First-principles data

Ga4Sb2AsP (space group P-42m) was studied in PET-OMat-S (machine-learned potential), where its bulk modulus equals 53 GPa.
PtPdNi2 (space group Pmmm) was studied in GGA-PBE, where its lattice constant a equals 2.715 Å, its lattice constant b equals 3.624 Å and its lattice constant c equals 5.423 Å.